Calculated properties

r²SCAN predicts that Co diffusion along the Σ13 (31-40)[0001] symmetric tilt grain boundary in hcp Ru (remark: this method missed its lab check) has an energy of the substitutional Co above the most stable state of Co there of 0.00 eV, an energy of the pair of substitutional Co and a vacancy on Ru sites above the most stable state of Co there of 1.20 eV and an energy of the Co interstitial or interstitialcy above the most stable state of Co there of 1.31 eV.